Computed values

r2SCAN predicts that the 24 Ga atoms in amorphous InGaZnO4 (cooled at 270 K/ps) (defect-free, quenched sample 7) (remark: not checked against measurements; a learned potential made the glass) has a σ of the initial-state Ga 1s CLS over atoms of 0.24 eV, a lowest initial-state Ga 1s core-level shift (CLS) with respect to the mean binding energy of -0.43 eV and a highest Ga 1s binding energy shift from the atoms' average in the initial-state approximation of 0.63 eV.